crystal & space group & method & remark & net spin moment [μ_B/atom] \\
\hline
Ti$_{6}$Si$_{2}$O & P$\bar{6}$2m & r2SCAN & - & 0.00 \\
CaCuAs & P6$_{3}$/mmc & r2SCAN & - & 0.00 \\
FeCo$_{4}$Al & P3m1 & r2SCAN+rVV10 & - & 1.61 \\
Er2RhGa3 & Cm & r2SCAN+rVV10 & 4f moments left out & 0.00 \\
Zn16Hf7TiO32 & C2/m & r2SCANh & - & 0.00 \\
Mg15CdTa8N24 & P1 & r2SCANh & - & 0.00 \\
Ni6PtSb & Fm-3m & r2SCAN & - & 0.46 \\
Al$_{2}$S$_{3}$ & R$\bar{3}$c & r2SCAN+rVV10 & - & 0.00 \\
SrO2 & I4/mmm & r2SCAN & - & 0.00 \\
Ag3ZnAl2 & Pmmn & r2SCAN+rVV10 & - & 0.00 \\
Ag$_{2}$GeS$_{3}$ & Cmc2$_{1}$ & r2SCAN+rVV10 & - & 0.00 \\
Gd$_{2}$Al$_{3}$Si$_{4}$ & Cmce & r2SCAN & the magnetic order is undecided & 1.58 \\